Computed values

Ge2Nb (space group I4/mmm), on the lattice of WGe2
functional: rSCAN
electronic DOS in a window of about ±0.2 eV centered on the Fermi energy: 0.281 states/eV per atom
Fermi-surface average of v_F: 7.553 10⁵ m/s